Simulation summary

| compound | space group | case | functional | angle between two O–Ge bonds at the central oxygen atom [deg] |
|---|---|---|---|---|
| diamond-cubic Ge | Fd-3m | interstitial O, at the measured lattice, charge 0, C1 but nearly C2 symmetry, atom: the defect's O, with 2 Ge as neighbours | r2SCAN meta-GGA | 136 |